Calculated properties

Compound  Symmetry  Functional  Calculated electronic band gap [eV]
BaSn2  No. 227  hybrid DFT (HSE06)  0.00
BiCrCl6  No. 5  hybrid DFT (HSE06)  3.46
MnH2P4O12  No. 14  hybrid DFT (HSE06)  5.79
La6Sb3As2P  No. 12  hybrid DFT (HSE06)  0.00